Calculated properties

Calculations on Mn substituting for Ag at the (111) coherent twin boundary in Ag (Fm3̄m) with r2SCAN yield a magnetic moment of Mn (on the site nearest the fault plane) of 4.38 μB and a magnetic moment of Mn (far from the fault) of 4.37 μB.

Calculations on Cu-site Mn at the (111) ESF in Cu (Fm3̄m) with r2SCAN yield a magnetic moment of Mn (on the site nearest the fault plane) of 3.87 μB and a magnetic moment of Mn (far from the fault) of 3.86 μB.

Calculations on Mn on In's site at the antiphase boundary on (110) in InP (F-43m) (after sliding sideways from the ideal structure, charge -1) with r2SCAN yield a magnetic moment of Mn (on the site nearest the fault plane) of 4.34 μB and a magnetic moment of Mn (far from the fault) of 4.36 μB.

Calculations on Mn migration by the vacancy mechanism in Ti2N (P42/mnm) (on Ti's site, paired with a vacancy of Ti) with PBEsol on r2SCAN geometries yield a magnetic moment of Mn (at the transition state) of 1.46 μB.

With optB86b-vdW on r2SCAN geometries, we obtain for interstitial Mn (Mnᵢ) diffusion in WN (Pm3̄m) a magnetic moment of Mn (at the transition state) of 0.99 μB.

Calculations on a Mn-on-Ta substitution (Mn_Ta) in TaC (Fm3̄m) with PBEsol on r2SCAN geometries yield a magnetic moment of Mn of 2.41 μB.